First-principles data

compound	case	theory	remark	result
amorphous In-Ga-Zn oxide (In:Ga:Zn = 4:1:1)	O atom (bonded to 2 In and 2 Zn; 3.26 Å from the defect) at an O vacancy (charge +2; the missing O was bonded to 3 In and 1 Ga; nearest metals Ga at 1.6 Å, In at 2.1 Å, In at 2.5 Å, In at 2.8 Å and In at 3.3 Å)	r2SCAN	such values missed their lab check; a learned potential made the glass	¹⁷O NMR quadrupolar coupling parameter C_Q -2.15 MHz; quadrupole asymmetry parameter η 0.80
a-InGaZnO$_4$ (cooling rate 3 K/ps)	O atom (bonded to 1 In and 2 Ga at 1.84 to 2.15 Å), melt-quench model no. 5, without defects	r²SCAN with semicore states	such values missed their lab check; a learned potential made the glass	¹⁷O NMR quadrupolar coupling parameter C_Q 1.98 MHz
amorphous indium-gallium oxide (3:1 In:Ga)	O atom (bonded to 4 In; 3.49 Å from the defect) at an O vacancy (charge 0; the missing O was bonded to 3 In and 1 Ga; nearest metals Ga at 1.6 Å, In at 1.9 Å, In at 2.4 Å, In at 2.5 Å and In at 3.7 Å)	HSE06 on r²SCAN geometries	such values missed their lab check; a learned potential made the glass	¹⁷O NMR quadrupolar coupling parameter C_Q 1.72 MHz
amorphous indium gallium zinc oxide with an atomic ratio of In:Ga:Zn = 2:1:2	O atom (bonded to 1 In and 2 Ga; 1.61 Å from the defect) at interstitial H (charge -1; as a hydroxyl; nearest metals Zn at 2.4 Å, Ga at 2.5 Å, Ga at 2.6 Å, In at 2.8 Å and Ga at 2.8 Å)	HSE06 on r²SCAN geometries	such values missed their lab check; a learned potential made the glass; the structure isn't a minimum in HSE06; it may ionize in a larger cell; metals trap two of the electrons, and in HSE06 such forms are almost never as stable as charge +1; includes a lasting rearrangement of the glass	¹⁷O NMR quadrupolar coupling parameter C_Q -3.72 MHz
amorphous indium-zinc oxide (1:3 In:Zn)	O atom (bonded to 1 In and 3 Zn; 2.95 Å from the defect) at an O vacancy holding one H (charge +1; as H on metal; the missing O was bonded to 1 In and 3 Zn; nearest metals In at 1.9 Å, Zn at 2.0 Å, Zn at 2.0 Å, Zn at 2.3 Å and Zn at 3.4 Å)	HSE06 on r²SCAN geometries	such values missed their lab check; a learned potential made the glass; includes a lasting rearrangement of the glass	¹⁷O NMR quadrupolar coupling parameter C_Q 2.77 MHz
amorphous indium gallium zinc oxide with an atomic ratio of In:Ga:Zn = 2:1:1	O atom (bonded to 3 In and 1 Zn; 3.13 Å from the defect) at an O vacancy (charge 0; the missing O was bonded to 2 In and 2 Zn; nearest metals Zn at 1.6 Å, In at 1.9 Å, In at 2.2 Å, Zn at 2.4 Å and In at 3.5 Å)	LAK on r²SCAN geometries	such values missed their lab check; a learned potential made the glass	¹⁷O NMR quadrupolar coupling parameter C_Q 1.47 MHz
amorphous In-Zn oxide (In:Zn = 1:2)	O atom (bonded to 3 In and 2 Zn; 3.43 Å from the defect) at an O vacancy (charge 0; the missing O was bonded to 2 In and 2 Zn; nearest metals In at 1.5 Å, Zn at 1.9 Å, In at 2.6 Å, Zn at 3.0 Å and Zn at 3.0 Å)	LAK on r²SCAN geometries	such values missed their lab check; a learned potential made the glass	¹⁷O NMR quadrupolar coupling parameter C_Q -1.51 MHz
amorphous gallium-zinc oxide (5:1 Ga:Zn)	O atom (bonded to 3 Ga and 1 Zn; 3.79 Å from the defect) at interstitial H (charge +1; as a hydroxyl; nearest metals Ga at 2.4 Å, Ga at 2.6 Å, Ga at 2.6 Å, Ga at 2.8 Å and Ga at 3.4 Å)	r2SCAN	such values missed their lab check; a learned potential made the glass; includes a lasting rearrangement of the glass	¹⁷O NMR quadrupolar coupling parameter C_Q -3.98 MHz; quadrupole asymmetry parameter η 0.89
amorphous In-Zn oxide (In:Zn = 5:1)	O atom (bonded to 4 In; 3.35 Å from the defect) (the higher in coupling of 2 such) at an O vacancy holding one H (charge -1; as H on metal; the missing O was bonded to 3 In; nearest metals In at 1.9 Å, In at 2.0 Å, In at 2.4 Å, In at 2.7 Å and Zn at 4.0 Å)	r2SCAN	such values missed their lab check; a learned potential made the glass; the structure isn't a minimum in HSE06; it may ionize in a larger cell; metals trap two of the electrons, and in HSE06 such forms are almost never as stable as charge +1	¹⁷O NMR quadrupolar coupling parameter C_Q 2.80 MHz; quadrupole asymmetry parameter η 0.30
amorphous indium gallium zinc oxide with an atomic ratio of In:Ga:Zn = 1:3:2	O atom (bonded to 2 In and 1 Ga at 1.87 to 2.22 Å), melt-quench model no. 4, without defects	HSE06 on r²SCAN geometries	such values missed their lab check; a learned potential made the glass	¹⁷O NMR quadrupolar coupling parameter C_Q 5.93 MHz
amorphous indium gallium zinc oxide with an atomic ratio of In:Ga:Zn = 1:3:6	O atom (bonded to 1 In and 3 Zn; 3.09 Å from the defect) at an O vacancy (charge 0; the missing O was bonded to 1 Ga and 3 Zn; nearest metals Zn at 1.4 Å, Zn at 1.6 Å, Zn at 2.0 Å, Ga at 2.5 Å and Zn at 2.9 Å)	r2SCAN	such values missed their lab check; a learned potential made the glass	¹⁷O NMR quadrupolar coupling parameter C_Q 2.02 MHz; quadrupole asymmetry parameter η 0.82
amorphous indium gallium zinc oxide with an atomic ratio of In:Ga:Zn = 1:1:2	O atom (bonded to 1 In, 1 Ga and 2 Zn; 3.01 Å from the defect) at an O vacancy holding one H (charge -1; as H on metal; the missing O was bonded to 3 In and 1 Zn; nearest metals Zn at 1.9 Å, In at 2.2 Å, In at 2.6 Å, In at 3.1 Å and Zn at 3.7 Å)	LAK on r²SCAN geometries	such values missed their lab check; a learned potential made the glass; metals trap two of the electrons, and in HSE06 such forms are almost never as stable as charge +1; includes a lasting rearrangement of the glass	¹⁷O NMR quadrupolar coupling parameter C_Q -1.85 MHz
amorphous indium gallium zinc oxide with an atomic ratio of In:Ga:Zn = 4:2:3	O atom (bonded to 3 In and 1 Zn at 1.94 to 2.27 Å), melt-quench model no. 5, without defects	r2SCAN	such values missed their lab check; a learned potential made the glass	¹⁷O NMR quadrupolar coupling parameter C_Q -1.84 MHz; quadrupole asymmetry parameter η 0.20
amorphous indium gallium zinc oxide with an atomic ratio of In:Ga:Zn = 5:1:3	O atom (of a hydroxyl; neighbours Ga at 1.96 Å (which has 4 O), In at 2.27 Å (6 O), In at 2.30 Å (6 O); H at 1.001 Å; 1.0 Å from the defect) at interstitial H (charge +1; as a hydroxyl; nearest metals Zn at 2.4 Å, In at 2.6 Å, Ga at 2.6 Å, In at 2.8 Å and In at 3.1 Å)	LAK on r²SCAN geometries	such values missed their lab check; a learned potential made the glass	¹⁷O NMR quadrupolar coupling parameter C_Q -5.11 MHz; quadrupole asymmetry parameter η 0.14
amorphous indium gallium zinc oxide with an atomic ratio of In:Ga:Zn = 1:2:1	O atom (bonded to 2 In, 1 Ga and 1 Zn; 3.61 Å from the defect) at an O vacancy holding one H (charge -1; as H on metal; the missing O was bonded to 2 In and 1 Ga; nearest metals Ga at 1.6 Å, In at 1.9 Å, In at 2.3 Å, In at 3.2 Å and Zn at 3.3 Å)	HSE06 on r²SCAN geometries	such values missed their lab check; a learned potential made the glass; metals trap two of the electrons, and in HSE06 such forms are almost never as stable as charge +1	¹⁷O NMR quadrupolar coupling parameter C_Q 1.65 MHz
amorphous indium gallium zinc oxide with an atomic ratio of In:Ga:Zn = 3:2:1	O atom (bonded to 3 In and 1 Ga; 3.35 Å from the defect) at interstitial H (charge -1; as a hydroxyl; nearest metals Zn at 2.5 Å, Ga at 2.5 Å, In at 2.7 Å, In at 2.8 Å and Ga at 3.0 Å)	HSE06 on r²SCAN geometries	such values missed their lab check; a learned potential made the glass; metals trap two of the electrons, and in HSE06 such forms are almost never as stable as charge +1	¹⁷O NMR quadrupolar coupling parameter C_Q -1.81 MHz